Compound & Case & Method & Remark & Newly formed C–H bond distance in the product state [Å] \\
\hline
4H-SiC(000-1), with one H on each top C atom & etch step (*Si)3CH + H(g) → (*Si)2CH2 + *Si• (H• breaking the C-Si back bond, from the C side), 0.98 nm² cell & r²SCAN+rVV10 & on the hexagonally stacked one of this polytype's two terraces & 1.09 \\